DFT results

NH on hydroxylated α-cristobalite SiO2(101) with 4.9 Q3 silanols per nm² (coverage 0.61 per nm², intact) was studied in RPBE-D3//r²SCAN+rVV10 (remark: the same calculation in r2SCAN+rVV10 missed its lab check; at best metastable, as a reacted form is lower in r2SCAN+rVV10), where its adsorption energy (negative if bound) equals -0.27 eV.